At the r2SCAN level, CsCr4O8 (space group I4/m) shows a max. atomic spin moment m_s of 2.470 μ_B. According to HSE06, a 2D sheet of HfZrSe4 (uniaxial strain of +3% parallel to the shortest primitive vector, no Poisson relaxation) has a calculated energy band gap of 1.10 eV. According to LDA, SbNbP2I2 (space group P-6m2) has a calculated energy band gap of 0.00 eV. According to PBE, GaSb ((111)-plane biaxial strain: -1.5%) has a V/N of 29.3 A^3/atom.